Simulation summary

compound; case; method; remark; result
clean (-111) face of ZrO2 in the monoclinic phase; "surface Zr atom (bonded to 6 O, and to Cl of the adsorbate; 1.4 Å below the adsorbate-free surface's top heavy atom; one of 4 alike) beside intact adsorbed HfCl4, adsorption density 0.75 nm⁻²"; r²SCAN ΔSCF on r²SCAN+rVV10 geometries; "its lab check passed, but had no case like this; partly dissociated, with a bond stretched by over 18%; less sure for a transition metal in a compound"; "core-level Zr 3d5/2 binding-energy shift (relative to the substrate's own line) 0.00 eV; initial-state part of the Zr 3d5/2 shift (relative to the substrate's own line) -0.01 eV; final-state (screening) part of the Zr 3d5/2 shift (relative to the substrate's own line) 0.01 eV"
β-Si3N4(0001) termination carrying 6.0 NH2 + 6.0 NH per nm²; "Zr atom (in C7H13N2Zr; bonded to 2 N and 5 C, and to N of the surface) of the adsorbed product of the step N-Zr(C5H5)(NMe2)2* + NH3 → N-Zr(C5H5)(NH2)(NMe2)* + HNMe2 (earlier: ZrCp(NMe2)3 binds at N-H and loses NMe2 as HNMe2), adsorption density 0.67 nm⁻²"; PBEsol ΔSCF on r²SCAN+rVV10 geometries; "not checked against measurements; the product may have lower forms; less sure for a transition metal in a compound"; core-level Zr 3d5/2 binding-energy shift (relative to Zr bonded to 3 N and 5 C in gaseous ZrCp(NMe2)3) -0.88 eV
OH-terminated amorphous SiO2 (4.1 OH nm⁻²); "Zr atom (in C11H24N3Zr; bonded to 3 N and 5 C, and to O of the surface) of reacted ZrCp(NMe2)3 (turned into C11H24N3Zr (with H from the slab, on O)), adsorption density 0.69 nm⁻²"; PBEsol ΔSCF on r²SCAN+rVV10 geometries; "not checked against measurements; one small patch, and a learned potential made the glass; the surface is metastable, as it has a lower form; other products may be lower; less sure for a transition metal in a compound"; core-level Zr 3d5/2 binding-energy shift (relative to Zr bonded to 3 N and 5 C in gaseous ZrCp(NMe2)3) 0.44 eV
bare Cu(111); Zr atom (bonded to 4 Cl, and to 5 Cu of the surface) of intact adsorbed ZrCl4, coverage 1.14 per nm²; PBEsol ΔSCF on r²SCAN+rVV10 geometries; "not checked against measurements; less sure for a transition metal in a compound"; core-level Zr 3d5/2 binding-energy shift (relative to Zr bonded to 4 Cl in gaseous ZrCl4, after adding the adsorbate-free surface's work function) -3.64 eV
hydroxylated monoclinic HfO2(-111), with 2.3 terminal OH and 2.3 bridging OH per nm²; "Zr atom (in Cl3Zr; bonded to 3 Cl, and to 3 O of the surface) of the adsorbed product of the step O-H* + ZrCl4 → O-ZrCl3* + HCl, coverage 0.76 per nm²"; PBEsol ΔSCF on r²SCAN+rVV10 geometries; "not checked against measurements; the product may have lower forms; less sure for a transition metal in a compound"; core-level Zr 3d5/2 binding-energy shift (relative to Zr bonded to 4 Cl in gaseous ZrCl4) -2.16 eV
clean NiSi(010) surface (indexed in Pnma with b as the shortest axis); Zr atom (bonded to 4 Cl, and to 2 Si and 3 Ni of the surface) of intact adsorbed ZrCl4, adsorption density 0.89 nm⁻²; r²SCAN ΔSCF on r²SCAN+rVV10 geometries; "not checked against measurements; the thin slab distorts; the surface is metastable, as it has a lower form; a bond of the surface opens; less sure for a transition metal in a compound"; "core-level Zr 3d5/2 binding-energy shift (relative to Zr bonded to 4 Cl in gaseous ZrCl4, after adding the adsorbate-free surface's work function) -3.87 eV; initial-state part of the Zr 3d5/2 shift (relative to Zr bonded to 4 Cl in gaseous ZrCl4, after adding the adsorbate-free surface's work function) -0.50 eV; final-state (screening) part of the Zr 3d5/2 shift (relative to Zr bonded to 4 Cl in gaseous ZrCl4, after adding the adsorbate-free surface's work function) -3.37 eV"
clean (100)-oriented ZrN surface; "surface Zr atom (bonded to 5 N; 0.1 Å below the surface's top heavy atom; one of 13 alike)"; PBEsol ΔSCF on r²SCAN+rVV10 geometries; its lab check passed, but had no case like this; core-level Zr 3d5/2 binding-energy shift (relative to the substrate's own line) 0.13 eV
Mo(110) with one threefold-site O atom per two top-layer Mo atoms (2×1 periodicity); Zr atom (bonded to 3 N and 5 C, and to 2 O of the surface) of intact adsorbed ZrCp(NMe2)3, adsorption density 0.89 nm⁻²; r²SCAN ΔSCF on r²SCAN+rVV10 geometries; "not checked against measurements; at best metastable, as a reacted form is lower; less sure for a transition metal in a compound"; "core-level Zr 3d5/2 binding-energy shift (relative to Zr bonded to 3 N and 5 C in gaseous ZrCp(NMe2)3, after adding the adsorbate-free surface's work function) 0.64 eV; initial-state part of the Zr 3d5/2 shift (relative to Zr bonded to 3 N and 5 C in gaseous ZrCp(NMe2)3, after adding the adsorbate-free surface's work function) 3.02 eV; final-state (screening) part of the Zr 3d5/2 shift (relative to Zr bonded to 3 N and 5 C in gaseous ZrCp(NMe2)3, after adding the adsorbate-free surface's work function) -2.38 eV"
bare α-Al2O3(0001); "Zr atom (in C6H18N3Zr; bonded to 3 N, and to 3 O of the surface) of reacted ZrCp(NMe2)3 (split into C6H18N3Zr (on Al and O) and C5H5 (on Al)), coverage 0.73 per nm²"; HSE06 ΔSCF on r²SCAN+rVV10 geometries; "not checked against measurements; other products may be lower; less sure, as electrons probably drifted into a level that the hole pulls down; less sure for a transition metal in a compound"; core-level Zr 3d5/2 binding-energy shift (relative to Zr bonded to 3 N and 5 C in gaseous ZrCp(NMe2)3) 1.44 eV
bare Ir(111); Zr atom (bonded to 4 Cl, and to 2 Ir of the surface) of intact adsorbed ZrCl4, coverage 0.98 per nm²; RPBE ΔSCF on r²SCAN+rVV10 geometries; "not checked against measurements; less sure for a transition metal in a compound"; core-level Zr 3d5/2 binding-energy shift (relative to Zr bonded to 4 Cl in gaseous ZrCl4, after adding the adsorbate-free surface's work function) -3.33 eV
Si(100)-(2×1) with every dimer capped by one OH and one H, the OH groups aligned on one side of the row; "Zr atom (in C11H24N3Zr; bonded to 3 N and 5 C, and to O of the surface) of reacted ZrCp(NMe2)3 (turned into C11H24N3Zr (with H from the slab, on O)), adsorption density 0.85 nm⁻²"; r²SCAN ΔSCF on r²SCAN+rVV10 geometries; "not checked against measurements; other products may be lower; less sure, as electrons probably drifted into a level that the hole pulls down; less sure for a transition metal in a compound"; "core-level Zr 3d5/2 binding-energy shift (relative to Zr bonded to 3 N and 5 C in gaseous ZrCp(NMe2)3) -0.04 eV; final-state (screening) part of the Zr 3d5/2 shift (relative to Zr bonded to 3 N and 5 C in gaseous ZrCp(NMe2)3) -1.12 eV"
bare NiAl(110); Zr atom (bonded to 4 Cl, and to Ni of the surface) of intact adsorbed ZrCl4, coverage 1.08 per nm²; PBEsol ΔSCF on r²SCAN+rVV10 geometries; "not checked against measurements; less sure for a transition metal in a compound"; core-level Zr 3d5/2 binding-energy shift (relative to Zr bonded to 4 Cl in gaseous ZrCl4, after adding the adsorbate-free surface's work function) -3.74 eV
bare CoSi2(111), ending in a Si-Co-Si trilayer; Zr atom (bonded to 4 N, and to 3 Co of the surface) of intact adsorbed Zr(NMe2)4, coverage 0.91 per nm²; r²SCAN ΔSCF on r²SCAN+rVV10 geometries; "not checked against measurements; less sure for a transition metal in a compound"; "core-level Zr 3d5/2 binding-energy shift (relative to Zr bonded to 4 N in gaseous Zr(NMe2)4, after adding the adsorbate-free surface's work function) 0.57 eV; initial-state part of the Zr 3d5/2 shift (relative to Zr bonded to 4 N in gaseous Zr(NMe2)4, after adding the adsorbate-free surface's work function) 3.17 eV; final-state (screening) part of the Zr 3d5/2 shift (relative to Zr bonded to 4 N in gaseous Zr(NMe2)4, after adding the adsorbate-free surface's work function) -2.60 eV"